Computed values

crystal & space group & theory & compression modulus [GPa] & experiment \\
\hline
rhombohedral TlDySe2 & R-3m, No. 166 & r²SCAN+rVV10 & 47 & - \\
orthorhombic Ga5P3Se3 & Pmc21, No. 26 & r²SCAN+rVV10 & 60 & - \\
tetragonal Cu2ZnTiSe4 & P-42m, No. 111 & r2SCAN meta-GGA & 59 & - \\
cubic V6CoGa & Pm-3, No. 200 & r2SCAN meta-GGA & 204 & - \\
monoclinic Al3Ti4Ta2NbO20 & Cm, No. 8 & r2SCAN meta-GGA & 213 & - \\
tetragonal La3AuIn2Se8 & I-42d, No. 122 & r2SCAN meta-GGA & 46 & - \\
hexagonal CaTi3N4 & P63/mmc, No. 194 & r2SCAN meta-GGA & 237 & - \\
AlP & P42/mnm & r2SCAN meta-GGA & 82 & AlP (F-43m): bulk modulus 95 GPa \\